Ti2AlN [P63/mmc], C trapped at a vacancy of Ti, C next to 3 Al and 3 Ti
functional: r²SCAN
shortest carbon-aluminum distance: 2.02 Å
shortest carbon-titanium distance: 2.11 Å
C distance to the closest unrelaxed Al site (occupied sites only): 1.90 Å
distance from C to the nearest Ti vacancy: 3.5 Å